We ran r2SCAN with half a core hole on an O atom (neighbours Ga at 1.86 Å (which has 4 O), Zn at 2.02 Å (4 O), In at 2.19 Å (5 O), In at 2.26 Å (6 O); 2.57 Å from the defect) at an O vacancy (charge 0; the missing O was bonded to 2 In, 1 Ga and 1 Zn; nearest metals In at 2.1 Å, Zn at 2.2 Å, In at 2.3 Å, Ga at 2.4 Å and Zn at 3.3 Å) in InGaZnO4 in the amorphous phase (1 eV smearing, energy calibration from the experimental ZnO peak position) (remark: not checked against measurements; a learned potential made the glass) and found that its peak cross-section of the O K-edge absorption (1st of 3 peaks) is 1.17 Mb, its peak cross-section of the O K-edge absorption (2nd of 3 peaks) is 0.95 Mb and its peak cross-section of the O K-edge absorption (3rd of 3 peaks) is 0.82 Mb.